{"formula": "LiBeAs", "sg": "P4/nmm, No. 129", "case": "(100) surface plane, 5.6 Å film", "xc": "PBE", "electron affinity [eV]": 3.75}
{"formula": "Sr2GaTaO6", "sg": "I4/m, No. 87", "case": "(100) surface plane, 5.5 Å film", "xc": "r2SCAN", "mean distance to the nearest neighbour [Å]": 1.984, "distance between the film's outermost nuclei [Å]": 4.946, "shortest distance between two atoms [Å]": 1.800}
{"formula": "HfWC", "sg": "P3m1, No. 156", "case": "F_C, 1 in 9", "xc": "r2SCAN", "lattice constant a [Å]": 3.140, "lattice constant c [Å]": 4.985, "mean distance from the doped site to its 6 nearest neighbours [Å]": 2.389, "change in volume per atom [%]": 1.544}
{"formula": "Ge3Si3C2", "sg": "P3m1", "case": "(11-20) surface, 6.7 Å film", "xc": "PBEsol", "density of states within about 0.2 eV of the Fermi level [states/eV per atom]": 0.248}
{"formula": "ordered Zr0.5Ti0.5Si", "sg": "P21/m, No. 11", "case": "(100) surface plane, 10.3 Å film", "xc": "PET-MAD-S 1.6 (machine-learned potential)", "surface energy [J/m2]": 1.90}
{"formula": "pyrite PdSe2", "case": "Rh_Pd, 1 in 8", "xc": "PBEsol", "lattice constant a [Å]": 6.130, "mean distance from the doped site to its 6 nearest neighbours [Å]": 2.494, "change in volume per atom [%]": -1.000}
{"formula": "Mg14ZnGa", "sg": "Amm2, No. 38", "case": "Au_Mg (site 7 of 7), 1 in 28", "xc": "PBE", "remark": "doubtful", "substitution energy [eV]": -1.34}
{"formula": "PtHg2GaPb2", "sg": "R-3m, No. 166", "case": "(11-20) surface plane, 7.1 Å film", "xc": "PBE", "mean distance to the nearest neighbour [Å]": 2.827, "distance between the film's outermost nuclei [Å]": 5.205, "shortest distance between two atoms [Å]": 2.768}